Calculated properties

* SiH$_2$I$_2$* dissociation into SiH$_2$I* and I* on Si-terminated Mo$_3$Si(110) with 8.9 preadsorbed Cl atoms per nm², 1.35 nm² surface supercell: optB88-vdW//rev-vdW-DF2 (remark: the same calculation in rev-vdW-DF2 missed its lab check on clean surfaces' barriers; the layer rearranges into a higher form than its reference, and a lower one may exist) reverse activation barrier from the separately adsorbed products 1.47 eV, energy of the transition state relative to the gas-phase reactant 2.68 eV
* dissociation of adsorbed SiH$_2$Cl$_2$ into adsorbed SiHCl$_2$ and H on CH$_2$CHCH$_2$-precovered Co/Si-terminated CoSi(100) (3.4 CH$_2$CHCH$_2$/nm²), 1.17 nm² surface supercell: RPBE//rev-vdW-DF2 (remark: the layer rearranges into a higher form than its reference, and a lower one may exist) reverse activation barrier from the separately adsorbed products 0.12 eV, energy of the transition state relative to the gas-phase reactant 0.92 eV, energy of the transition state less that on the clean surface, both relative to the gas 1.32 eV